Simulation summary

Formula  Symmetry  System  Method  Result
TaPd2  Immm  Ag substituting for Pd, 1 in 18  DFT (r2SCAN)  substitution energy E_sub 1.16 eV
tetragonal Sc₃PdAg₂  No. 123  -  DFT-PBEsol  bulk modulus K 101 GPa
BaCo2P4  I4/mmm  Cu substituting for Co, 1 in 8  MACE-MPA-0 (machine-learned potential)  substitution energy E_sub 0.59 eV
rhombohedral LiIrPb₂O₆  No. 146  Pt_Li, 1 out of 4  OFR2  average DOS within approximately ±0.4 eV of the Fermi level 0.425 states/eV per atom